Computed values

We ran WC on MnCo<sub>4</sub>Al<sub>2</sub>In [Pmmm] and found that its computed energy band gap is 0.00 eV. We ran HSE12s on AlBAs<sub>2</sub> [P-4m2] (biaxially strained by -2% in the (100) plane) and found that its computed energy band gap is 0.91 eV. We ran r²SCAN on InGaAlN3 [Cm] and found that its bulk elastic modulus is 180 GPa. When K2NiF4-type Ba<sub>2</sub>ZrO<sub>4</sub> (under 9 GPa) is calculated with r²SCAN, the frequency of the lowest Γ-point optical mode (negative values denote imaginary frequencies) is 99.72 1/cm, the one-third of the trace of the high-frequency dielectric tensor is 4.219, the directionally averaged long-wavelength refractive index is 2.054 and the Δn (n<sub>e</sub> − n<sub>o</sub>) is 0.043. When SnHgS<sub>2</sub> [P3m1] (uniaxial strain ∥ [11-20]: +1%) is calculated with B3LYP, the computed min. direct gap is 1.866 eV. We ran PET-OMat-S (machine-learned potential) on Hg<sub>8</sub>S<sub>3</sub>SeTe<sub>4</sub> [P3m1] (remark: without LO-TO splitting) and found that its highest phonon wavenumber at q = 0 (without LO–TO splitting) is 235 1/cm. We ran PET-OMAD-S (machine-learned potential) on In<sub>4</sub>Ga<sub>3</sub>Sb<sub>2</sub>As<sub>5</sub> [R3m] and found that its frequency of the lowest Γ-point optical mode (negative values denote imaginary frequencies) is 23.73 1/cm, its mean phonon thermal conductivity κ<sub>ph</sub> at a temperature of 300 K is 10.35 W/m-K, its lattice thermal conductivity perpendicular to the c axis at room temperature is 11.28 W/m-K, its lattice thermal conductivity parallel to c (300 K) is 8.483 W/m-K and its isotropic average of the lattice thermal conductivity tensor at room temperature in the absence of isotopic disorder is 10.40 W/m-K. We ran GGA-PBEsol on Zr2TiO [C2/c] and found that its bulk elastic modulus is 144 GPa. We ran r2SCAN-L on HfZrSnN [P-6m2] and found that its average DOS within approximately ±0.2 eV of the Fermi level is 0.419 states/eV per atom. When RbCa<sub>2</sub>Cl<sub>5</sub> [Immm] is calculated with GGA-PBEsol, the Hill shear modulus is 13.56 GPa, the isotropic Young's modulus in the Voigt–Reuss–Hill (VRH) scheme is 34.98 GPa, the Poisson's ratio ν<sub>H</sub> in the Hill approximation is 0.290, the aggregate compressional wave velocity V<sub>P</sub> is 4.118 km s⁻¹ and the shear sound speed (polycrystalline) is 2.239 km s⁻¹. When VPtTe4 [P-3m1] is calculated with rVV10, the bulk elastic modulus is 47 GPa. When EuC<sub>2</sub> [I4/mmm] is calculated with HSE12s (remark: doubtful), the computed energy band gap is 1.00 eV.